formula; system; method; remark; NQCC C_Q for Ga-71 [MHz]; electric-field-gradient (EFG) asymmetry η
amorphous Ga-Zn mixed oxide with a molar Ga-to-Zn ratio of 5:1; "Ga atom (bonded to 5 O; 3.87 Å from the defect) at an O vacancy (charge +2; the missing O was bonded to 3 Ga; nearest metals Ga at 1.6 Å, Ga at 2.2 Å, Ga at 2.6 Å, Ga at 3.3 Å and Ga at 3.4 Å)"; r2SCAN; "such values missed their lab check; a learned potential made the glass; includes a lasting rearrangement of the glass"; 19.7; 0.38